Calculated properties

Bi1 Cd1 Sb7 Zn3 in P2_1 by r²SCAN+rVV10 -> formation enthalpy -0.01 eV/atom
epsilon-niobium mononitride by r²SCAN -> formation enthalpy -1.16 eV/atom; vs experiment: NbN (phase not stated): formation enthalpy = -59 kcal/mol (298 K)
lithium metavanadate in P2_1 by r²SCAN -> formation enthalpy -2.49 eV/atom
BaIr2P2 in P3221 by r²SCAN -> formation enthalpy -0.98 eV/atom
Bi1 O1 Sb1 Se2 in C2/m by HSE06+D3 -> formation enthalpy -0.67 eV/atom
Ca1 Cd2 P2 in P-3m1 by r²SCAN -> formation enthalpy -0.72 eV/atom
Ba3 Bi4 O12 in Im-3m by r²SCAN -> formation enthalpy -1.74 eV/atom
Ag3 Lu1 Te3 in R-3 by r²SCAN+rVV10 -> formation enthalpy -0.58 eV/atom
Na4TeO5 in I4/m by r²SCAN -> formation enthalpy -1.63 eV/atom
K3Fe2O4 in Fdd2 by r²SCAN+U -> formation enthalpy -1.63 eV/atom
Bi1 Cl1 O2 Pb1 in Pnma by r²SCAN+rVV10 -> formation enthalpy -1.49 eV/atom
In4 Mg1 P4 Te1 in R3m by r²SCAN+rVV10 -> formation enthalpy -0.45 eV/atom
O4 Re1 Ti1 in P2/c by r²SCAN+rVV10 -> formation enthalpy -2.44 eV/atom
F6 Li3 U1 in Cmcm by r²SCAN+U -> formation enthalpy -3.48 eV/atom
Ba1 K6 Na2 O12 Pd1 Sc4 in P-1 by r²SCAN -> formation enthalpy -2.40 eV/atom
Ba1 I1 In1 Te1 in R3m by r²SCAN+rVV10 -> formation enthalpy -1.29 eV/atom